Simulation summary

* amorphous Al0.7Ta0.21Si0.09O1.755: r2SCAN meta-GGA (remark: a learned potential made the glass) formation energy -3.061 eV/atom
* amorphous Ga0.71Sn0.29O1.645: r2SCAN with HSE06's shift (remark: a learned potential made the glass) calculated Tauc gap 2.65 eV, refractive index at 633 nm 1.955
* amorphous In0.42Sn0.4W0.18O1.97: r2SCAN with HSE06's shift (remark: a learned potential made the glass) calculated Tauc gap 3.21 eV, refractive index at 633 nm 2.060
* amorphous Si0.58Mg0.37Zr0.05O1.63: r2SCAN meta-GGA (remark: a learned potential made the glass) static dielectric constant 6.63
* amorphous HfSiOxNy (Hf:Si = 62:38, O:N = 50:50): r2SCAN+rVV10 (remark: a learned potential made the glass) density 7.362 g/cm³, Young's modulus 144 GPa, mean coordination of the cations 5.11, mean bond length 2.005 Å, formation energy -2.38 eV/atom
* amorphous Ge5S30Te65: r2SCAN with HSE06's shift (remark: a learned potential made the glass) refractive index at 1550 nm 4.049
* amorphous Ge42Se31Te27: r2SCAN with HSE06's shift (remark: a learned potential made the glass; this method failed a lab check: Tauc gap, between like materials) calculated Tauc gap 0.744 eV
* amorphous In0.56Sn0.29W0.15O1.87: r2SCAN+rVV10 (remark: a learned potential made the glass) density 6.716 g/cm³, Young's modulus 98.7 GPa, mean coordination of the cations 5.63, mean bond length 2.086 Å, formation energy -1.87 eV/atom
* amorphous In0.64Al0.24Zn0.12O1.44: r2SCAN meta-GGA (remark: a learned potential made the glass) static dielectric constant 15.2
* amorphous Ti0.88Ta0.12O2.06: r2SCAN with HSE06's shift (remark: a learned potential made the glass) calculated Tauc gap 4.11 eV, refractive index at 633 nm 2.393
* amorphous Si75Ta25 oxide: a learned potential density 3.423 g/cm³, number density 64.23 atoms/nm³, mean coordination of the cations 4.294
* amorphous Sn0.69Ga0.31O1.845: r2SCAN meta-GGA (remark: a learned potential made the glass) static dielectric constant 14.4
* amorphous S12Se74Sn14: r2SCAN with HSE06's shift (remark: a learned potential made the glass) refractive index at 1550 nm 2.595
* amorphous Hf0.64Al0.18Zr0.12Si0.06O1.91: r2SCAN meta-GGA (remark: a learned potential made the glass) static dielectric constant 17.2
* amorphous Si–C–H (38 at.% Si, 53 at.% C and 9 at.% H, 2.538 g/cc): r2SCAN+rVV10 (remark: a learned potential made the glass) Young's modulus 237 GPa, mean bond length 1.874 Å, formation energy 0.258 eV/atom, pressure -6.1 GPa
* amorphous Si60H27N13 at 1.966 g/cm³: r2SCAN meta-GGA (remark: a learned potential made the glass) static dielectric constant 10.6
* amorphous Sn52In31Si11Ga6 oxide: r2SCAN with HSE06's shift (remark: a learned potential made the glass) calculated Tauc gap 2.55 eV, refractive index at 633 nm 2.001
* amorphous Ge18Si14Te55.8Se12.2: HSE06 hybrid DFT (remark: a learned potential made the glass) calculated gap without tail states 1.55 eV
* amorphous As34S43Se23: r2SCAN with HSE06's shift (remark: a learned potential made the glass) refractive index at 1550 nm 2.558
* amorphous Si69Y12Ca10Na9 oxide: r2SCAN+rVV10 (remark: a learned potential made the glass) density 2.788 g/cm³, Young's modulus 69.0 GPa, mean coordination of the cations 4.62, mean bond length 1.926 Å, formation energy -3.10 eV/atom
* amorphous In0.34Sn0.34Zn0.32O1.51: r2SCAN meta-GGA (remark: a learned potential made the glass) static dielectric constant 16.2
* amorphous Al73La16Ti11 oxide: r2SCAN+rVV10 (remark: a learned potential made the glass) density 3.994 g/cm³, Young's modulus 134 GPa, mean coordination of the cations 5.18, mean bond length 1.993 Å, formation energy -3.35 eV/atom
* amorphous As33S26Sb31Se10: r2SCAN with HSE06's shift (remark: a learned potential made the glass) refractive index at 1550 nm 3.603
* amorphous Hf0.62Si0.25Zr0.13O2: r2SCAN with HSE06's shift (remark: a learned potential made the glass) calculated Tauc gap 5.54 eV, refractive index at 633 nm 1.934